| Formula | Symmetry | Case | Method | Result |
|---|---|---|---|---|
| Zr₄PtCu | I422 | - | linear response in PBEsol | electron-phonon coupling λ 0.60 |
| GaAl₂AsSe₃ | Cm | gap: HSE06, wavelength: 589, thickness: 500 | HSE06 (with r2SCAN's spin-orbit coupling added) | calculated band gap with spin-orbit coupling 1.73 eV; calculated excess of the least direct gap over the band gap with spin-orbit coupling 0.20 eV |
| WO₂F₂ (tungsten dioxydifluoride) | Fmm2 | - | r2SCAN+rVV10 | lowest optical vibration 189 cm⁻¹; highest vibration at Γ, with the longitudinal shift 998 cm⁻¹; total width of the hyperbolic ranges 495 cm⁻¹ |
| HCl (hydrogen chloride) | Cmc2₁ | - | HSE06 | calculated least direct gap 7.28 eV |
| LaScSe3 | Cmcm | - | rev-vdW-DF2 | calculated least direct gap 0.71 eV |
| PdAu | P-6m2 | - | r²SCAN | resistivity at 300 K of a square wire 8 nm wide in r2SCAN 11.7 μΩ cm |
| NaPbSeBr | P4/nmm | - | a fit to the RPA's screening (on r2SCAN's bands) | inverse range of the screening 1.09 Å⁻¹ |
| NaOs₂P₂ | I4/mmm | - | phonons alone in r2SCAN, at 300 K | mean free path of electrons at 300 K in r2SCAN 4.5 nm |
| HfTi₂N₃ | Immm | - | PBEsol with the coupling to phonons | Sommerfeld coefficient γ 9.07 mJ/(mol K²) |
| In₂Se₅ | I4/m | - | HSE06 | calculated band gap 2.0 eV |
| LaRh₃Be₂ | P6/mmm | - | r²SCAN | net magnetic moment 0.0 μB/atom |
| Ga₂SnSiS₆ | P1 | - | r2SCAN+rVV10 | volume 23 Å³/atom |